First-principles data

When a Ge atom occupying a P lattice site (Ge_P) (site 5 of 5) in orthorhombic LiP5 in Pna2_1 (site fraction 1/20) is calculated with PET-OMat-S (machine-learned potential), the energy of substitution is 0.91 eV.
We ran MACE-MPA-0 (machine-learned potential) on a N atom occupying a S lattice site (N_S) (site 2 of 3) in trigonal Cd2Zn2S3Se in P3m1 (site fraction 1/12) and found that its energy of substitution is 2.96 eV.
When a Sb atom occupying a Sn lattice site (Sb_Sn) in hexagonal SnMoSe4 in P-6m2 (site fraction 1/4) is calculated with MACE-MPA-0 (machine-learned potential) (remark: doubtful: it includes the strain energy of another functional's geometry), the energy of substitution is 0.64 eV.
We ran DFT-PBE on a Ge atom occupying a Sb lattice site (Ge_Sb) in tetragonal InAlSb2 in P-4m2 (site fraction 1/16) (remark: doubtful) and found that its energy of substitution is 0.67 eV.
When substitutional Ge (Ge_Si) in diamond cubic silicon in Fd-3m (site fraction 1/54) is calculated with DFT-r2SCAN, the energy of substitution is 0.05 eV.
When Zn substituting for Ga (site 2 of 2) in YGa2N3 in P3m1 (1 in 8) is calculated with DFT-PBE, the energy of substitution is 2.18 eV.
We ran DFT-PBE on a B atom occupying a Be lattice site (B_Be) in alpha-quartz beryllium fluoride (site fraction 1/9) and found that its energy of substitution is 6.89 eV.
When a Sb atom occupying a Sn lattice site (Sb_Sn) in orthorhombic SnSiO4 in Cmmm (site fraction 1/4) is calculated with AM05 (remark: doubtful: it includes the strain energy of another functional's geometry), the energy of substitution is 2.22 eV.
We ran PET-OMAD-S (machine-learned potential) on an As atom occupying a P lattice site (As_P) in tetragonal niobium phosphide in I4_1md (doped at 1 in 18, biaxially strained by -2% in the (001) plane) and found that its energy of substitution is 0.84 eV.
We ran r2SCAN+rVV10 on a B atom occupying a C lattice site (B_C) (site 2 of 3) in trigonal SiGe5C6 in P31m (site fraction 1/18) (remark: doubtful: it includes the strain energy of another functional's geometry) and found that its energy of substitution is 1.11 eV.
We ran DFT-r2SCAN on a Se atom occupying an I lattice site (Se_I) in monoclinic BaScO2I in C2/c (site fraction 1/6) (remark: doubtful: it includes the strain energy of another functional's geometry) and found that its energy of substitution is 2.22 eV.
We ran DFT-PBE on a Sn atom occupying an Al lattice site (Sn_Al) (11-fold site) in trigonal Pt2Al3 in P-3m1 (doped at 1 in 27, biaxially strained by -0.8% in the (0001) plane) (remark: doubtful: it includes the strain energy of another functional's geometry) and found that its energy of substitution is 1.51 eV.
When a Sb atom occupying a Te lattice site (Sb_Te) (site 1 of 2) in trigonal In3GaTe2Se2 in P3m1 (site fraction 1/8) is calculated with rev-vdW-DF2, the energy of substitution is 1.20 eV.
We ran MACE-MPA-0 (machine-learned potential) on C substituting for B (next to 2 B, 3 Fe and 4 Ni) in FeNiB2 in Pmn21 (1 in 16) and found that its energy of substitution is 1.70 eV.
When an O atom occupying a N lattice site (O_N) (next to 2 Hf and 4 Zr) in tetragonal Hf3ZrN4 in P4/mmm (site fraction 1/16) is calculated with TPSS (remark: doubtful: it includes the strain energy of another functional's geometry), the energy of substitution is -1.24 eV.
We ran PET-OMat-S (machine-learned potential) on a B atom occupying a C lattice site (B_C) in 2H-silicon carbide in P6_3mc (site fraction 1/18) and found that its energy of substitution is 1.88 eV.
When As substituting for S in a sheet of MoS2 (1 in 24) is calculated with PET-OMat-S (machine-learned potential), the energy of substitution is 1.38 eV.
We ran DFT-PBEsol on a Ti atom occupying a W lattice site (Ti_W) in trigonal WMo3N4 in P-3m1 (site fraction 1/4) and found that its energy of substitution is -3.20 eV.
When As substituting for Si in LaNi2SnSi in I4mm (1 in 5) is calculated with DFT-PBE, the energy of substitution is -0.31 eV.
When As substituting for S in PtSnS in P213 (1 in 8) is calculated with DFT-PBE (remark: doubtful: it includes the strain energy of another functional's geometry), the energy of substitution is 1.04 eV.
We ran revPBE on Mg substituting for Li in LiBaF3 in Pm-3m (1 in 8) (remark: doubtful: it includes the strain energy of another functional's geometry) and found that its energy of substitution is 2.31 eV.
When a Sn atom occupying a Sb lattice site (Sn_Sb) in cubic Al4SbAs3 in P-43m (site fraction 1/4) is calculated with optB86b-vdW (remark: doubtful: it includes the strain energy of another functional's geometry), the energy of substitution is 1.45 eV.
When an Al atom occupying a Fe lattice site (Al_Fe) in rhombohedral ScBi2FeO6 in R3 (site fraction 1/4) is calculated with DFT-r2SCAN (remark: not the ground state; doubtful: it includes the strain energy of another functional's geometry), the energy of substitution is -3.96 eV.
When an Ag atom occupying a Ti lattice site (Ag_Ti) in hexagonal Zr3Ti2Si3 in P6_3/mcm (site fraction 1/8) is calculated with DFT-r2SCAN, the energy of substitution is 2.30 eV.